First-principles data

Within r2SCAN+rVV10, Sc4SnSb3 (Pm-3m) is found to have a density of 5.47 g/cm³, an energy above competing phases of 73 meV/atom, a cohesive energy of 4.55 eV/atom and a states at Fermi level of 0.28 per eV per atom.

tetragonal HfTaN (P4/nmm) was studied in PBEsol, where its density equals 14.93 g/cm³, its energy above competing phases equals 47 meV/atom and its states at Fermi level equals 0.49 per eV per atom.

hexagonal Hf2SnB (P6_3/mmc) was studied in r2SCAN, where its density equals 10.85 g/cm³, its energy above competing phases equals 74 meV/atom, its cohesive energy equals 6.21 eV/atom and its states at Fermi level equals 0.25 per eV per atom.

Within r2SCAN+rVV10, monoclinic Li2Ga3AlAs2Te4 (Cm) is found to have a density of 4.86 g/cm³, an energy above competing phases of 112 meV/atom and a cohesive energy of 3.23 eV/atom.

Be2Si6H11 (P-1) was studied in r2SCAN, where its density equals 1.05 g/cm³, its energy above competing phases equals 37 meV/atom and its cohesive energy equals 3.22 eV/atom.

Within r2SCAN, tetragonal Pd5GaAs (P4/mmm) is found to have a density of 10.42 g/cm³, an energy above competing phases of -18 meV/atom, a cohesive energy of 4.24 eV/atom and a states at Fermi level of 0.11 per eV per atom.

Within r2SCAN, Ba2CdTaO6 (Fm-3m) is found to have a density of 7.48 g/cm³, a cohesive energy of 5.67 eV/atom and a states at Fermi level of 0.507 per eV per atom.

NH4In8(PH4)I10 (P1) was studied in r2SCAN+rVV10, where its density equals 4.73 g/cm³, its energy above competing phases equals 46 meV/atom and its cohesive energy equals 2.64 eV/atom.

Within r2SCAN+rVV10, LiMgBr3 (R-3) is found to have a density of 3.75 g/cm³, an energy above competing phases of 23 meV/atom and a cohesive energy of 3.28 eV/atom.

Within r2SCAN, monoclinic Sb2O2(SO4) (C2/c) is found to have a density of 4.82 g/cm³, an energy above competing phases of 53 meV/atom and a cohesive energy of 4.13 eV/atom. Experimentally, Sb2O2(SO4) (phase not stated) has a density of 4.89 g/cm³ (298 K).

Within r2SCAN, orthorhombic ZnAl2HfN4 (Pmn2_1) is found to have a density of 6.21 g/cm³ and a cohesive energy of 5.61 eV/atom.

hexagonal RaNbO3 (P6_3/mmc) was studied in r2SCAN, where its density equals 8.29 g/cm³, its energy above competing phases equals 19 meV/atom, its cohesive energy equals 6.28 eV/atom and its states at Fermi level equals 0.24 per eV per atom.